Simulation summary

RbLiOsBr6 (P312) / r²SCAN+rVV10 / mean spins with what they induce (Os): 2 μB
Co2CrO5 (C2/c) / r²SCAN+U (remark: Some of its fitted couplings may be false, so none of these values can be relied on) / mean spins with what they induce (Cr): 2 μB
Ac2MgVO6 (R-3) / r²SCAN+U / mean spins with what they induce (V): 1 μB
CuAs2O6 (P42/mnm) / r²SCAN+U / mean spins with what they induce (Cu): 1 μB
CuAsO4 (I41md, tetragonal) / r2SCAN / mean spins with what they induce (Cu): 2 μB
BaFeZnGa2 (P4/mmm, tetragonal) / r2SCAN / mean spins with what they induce (Fe): 1.22 μB
SrMnF5 (C2/c) / r²SCAN+U / mean spins with what they induce (Mn): 4 μB
Sr2YNi2GaO7 (Ima2) / r2SCAN / mean spins with what they induce (Ni): 1.86 μB
FeC4O4·2H2O (R-3, rhombohedral) / r²SCAN+U+rVV10 / mean spins with what they induce (Fe): 4 μB
IrPdPt2 (P4/mmm, tetragonal) / r2SCAN / mean spins with what they induce (Ir): 0.79 μB
K2Co(OH)6 (R-3, rhombohedral) / r²SCAN+U / mean spins with what they induce (Co): 1 μB
AgCoF4 (Cmmm, orthorhombic) / r²SCAN+U / mean spins with what they induce (Co): 4 μB
BaCo3V2O8(OH)2 (R-3m, rhombohedral) / r²SCAN+U (remark: Some of its fitted couplings may be false, so none of these values can be relied on) / mean spins with what they induce (Co): 3 μB
Tl2AgF8 (C2/m, monoclinic) / r2SCAN / mean spins with what they induce (Ag): 1 μB
clinopyroxene LiGe2VO6 / r²SCAN+U / mean spins with what they induce (V): 2 μB
Na2BaGdF8 (I-4m2) / r2SCAN / mean spins with what they induce (Gd): 5.99 μB
Rb2TcI4Cl2 (C2/m, monoclinic) / r²SCAN+rVV10 / mean spins with what they induce (Tc): 3 μB
Li2MnSnS4 (Pna21, orthorhombic) / r2SCAN / mean spins with what they induce (Mn): 5 μB
KLiCrCl6 (C2, monoclinic) / r²SCAN+U+rVV10 / mean spins with what they induce (Cr): 2 μB
LiAc2IrO6 (R-3, rhombohedral) / r2SCAN / mean spins with what they induce (Ir): 2 μB
Cs5OsO6 (C2/m, monoclinic) / r2SCAN / mean spins with what they induce (Os): 1 μB
Rb2KPdO2 (Pnnm, orthorhombic) / r²SCAN+rVV10 / mean spins with what they induce (Pd): 1 μB
Mn4P6N12S (I-43m, cubic) / r2SCAN / mean spins with what they induce (Mn): 4.94 μB
Ac2FeInO6 (C2/m, monoclinic) / r²SCAN+U / mean spins with what they induce (Fe): 5 μB